Calculations on a Ga dopant on an Al site (Ga_Al) (next to 6 Al, 2 Ir and 5 Pd) in IrPd3Al4 (No. 146) (1 in every 16 substituted) with r2SCAN+SOC (remark: doubtful: it includes the strain energy of another functional's geometry) yield a substitution energy E_sub of 0.66 eV.

With r2SCAN meta-GGA, we obtain for a Sr dopant on a Ba site (Sr_Ba) in BaPt2Zn2 (No. 139) (1 in every 5 substituted) a substitution energy E_sub of -0.16 eV.

With DFT-LDA, we obtain for a F dopant on an O site (F_O) (next to 2 Ge) in YAlGeO5 (No. 55) (1 in every 20 substituted) (remark: doubtful: it includes the strain energy of another functional's geometry) a substitution energy E_sub of 1.71 eV.

With r2SCAN meta-GGA, we obtain for a vanadium dopant on a Ti site in Ti2MnSe6 (No. 12) (1 in every 6 substituted) (remark: doubtful: it includes the strain energy of another functional's geometry) a substitution energy E_sub of 1.36 eV.

With HSE06 hybrid DFT, we obtain for a Ge dopant on an In site (Ge_In) (site 1 of 2) in InGaAlSb3 (No. 156) (1 in every 6 substituted) (remark: doubtful: it includes the strain energy of another functional's geometry) a substitution energy E_sub of 1.22 eV.

With r2SCAN+D3(BJ), we obtain for an I dopant on a Se site (I_Se) in ordered MoSSe0.5Te0.5 (No. 187) (1 in every 6 substituted) a substitution energy E_sub of 1.73 eV.

Calculations on Sr substituting for Ca (6-fold site) in Ca2LaRuO6 (Pc) (1 in 8) with r2SCAN+D3(BJ) (remark: not the ground state; doubtful: it includes the strain energy of another functional's geometry) yield a substitution energy E_sub of 0.99 eV.

With r2SCAN+rVV10, we obtain for Fe substituting for Mn in CsMnCl3 (Pm-3m) (1 in 8) (remark: doubtful: the run may have ended in a false, metastable or unconverged electronic or spin state) a substitution energy E_sub of 2.20 eV.

With r2SCAN meta-GGA, we obtain for Cu substituting for Zn (site 2 of 2) in Zr4NiZn3 (P4/mmm) (1 in 12) a substitution energy E_sub of 0.37 eV.

With PET-OMAD-S (machine-learned potential), we obtain for a Sn dopant on a Pt site (Sn_Pt) (site 3 of 3) in tetragonal Pt3Al (No. 127) (1 in every 24 substituted) (remark: doubtful: a label or description may not fit the structure that was computed) a substitution energy E_sub of -0.09 eV.

With BEEF-vdW, we obtain for an In dopant on a Ga site (In_Ga) (12-fold site) in IrGa2 (No. 189) (1 in every 18 substituted) (remark: doubtful: it includes the strain energy of another functional's geometry) a substitution energy E_sub of 0.92 eV.

With DFT (PBEsol), we obtain for a Mn dopant on a Ni site (Mn_Ni) (next to 2 In, 8 Ni and 2 Ta) in TaNi6In (No. 123) (1 in every 24 substituted) a substitution energy E_sub of 1.03 eV.